First-principles data

MnCoF4 (space group Cmmm)
functional: PBEsol
cell volume per atom: 12 Å^3/atom

Ge5SiN8 (space group F-43m), [111] axis strained uniaxially by +4.5%
functional: PBEsol
strain energy per atom: 30.81 meV per atom
uniaxial stress (tension positive): 22.22 GPa